Computed values

formula, system, theory, remark, length of the new N-Al bond in the product [Å]
amorphous Al₂O₃ with a surface F density of 7.2 nm⁻², "reaction F* + Hf(NEtMe)4 → NEtMe* + HfF(NEtMe)3 (Hf(NEtMe)4 = tetrakis(ethylmethylamido)hafnium), 2.22 nm² cell", r²SCAN+rVV10, one patch of a glass that a learned potential made; the slab has a lower form, 1.78